{"compound": "rhombohedral AlSc6N7", "space_group": "R-3m, #166", "method": "DFT-PBE", "average volume per atom [A^3/atom]": 11}
{"compound": "trigonal MoNbN2", "space_group": "P-3m1, #164", "system": "+1% isotropic strain within the (11-20) plane", "method": "PET-OMAD-S (machine-learned potential)", "average volume per atom [A^3/atom]": 10}
{"compound": "Ag2Mn3NbO8", "space_group": "C2/m", "method": "PBE+U", "average volume per atom [A^3/atom]": 13}
{"compound": "tetragonal SnTiCaBaO6", "space_group": "I-4, #82", "method": "DFT-PBEsol", "average volume per atom [A^3/atom]": 13}